DFT results

compound  symmetry  system  method  remark  result
orthorhombic Ti2Br5Cl  Amm2  same cell size and shape as Zr2Br5Cl  PBEsol+SOC  -  density of states within about 0.2 eV of the Fermi level 1.107 states/eV per atom; largest spin moment on one atom 0.438 μB; largest orbital moment on one atom, in size 0.013 μB
orthorhombic PbNb5  Cmmm  -0.5% (010) biaxial strain  MACE-MPA-0 (machine-learned potential)  -  volume 19 Å³/atom
monoclinic Cd3Ag2Au4  C2/m  -  rVV10  doubtful: it includes the strain energy of another functional's geometry  formation energy -0.1 eV/atom
tetragonal CuRuNb  I4mm  -  r2SCAN+rVV10  -  volume 15 Å³/atom
rhombohedral SnAg  R-3m  -  PET-MAD-S 1.6 (machine-learned potential)  -  formation energy 0.1 eV/atom
monoclinic C6NH6Br3  P2_1/m  -2% (001) biaxial strain  HSE06@PBE  -  computed smallest direct gap 4.443 eV
trigonal PtSnHfS6  P3m1  -  evGW0@r2SCAN  -  computed smallest direct gap 2.418 eV
Er3Co2Zn  P4/mmm  -  DFT-PBEsol  -  density of states within about 0.2 eV of the Fermi level 2.000 states/eV per atom; spin polarisation near the Fermi level -71.80 %; largest spin moment on one atom 2.575 μB
orthorhombic NbScBa2O6  Amm2  -  DFT-PBEsol  without LO-TO splitting  highest zone-center phonon frequency 735 cm-1
La5PAs4  Immm  -  DFT-PBEsol  -  computed band gap 0.0 eV
Au2Bi3  P63/mmc  -  DFT-PBEsol  -  volume 27 Å³/atom
monoclinic SnGa2ZnN4  Pm  -  DFT-PBEsol  -  lowest optical phonon at the zone centre (negative if imaginary) 101.7 cm⁻¹
CrSe2 (chromium diselenide)  -  free-standing 2D crystal  DFT (r2SCAN)  not the ground state  density of states within about 0.2 eV of the Fermi level 0.608 states/eV per atom; spin polarisation near the Fermi level 74.51 %; largest spin moment on one atom 2.639 μB
monoclinic Fe2Zr2Ta3  C2/m  -  SCAN+rVV10  -  density of states within about 0.2 eV of the Fermi level 0.831 states/eV per atom
Cs2VF2I4  I4/mmm  -  DFT-PBEsol  -  net magnetic moment 0.1 μB/atom
hexagonal Cd15Pt  P-6m2  -  PET-OMAD-S (machine-learned potential)  -  bulk modulus 69 GPa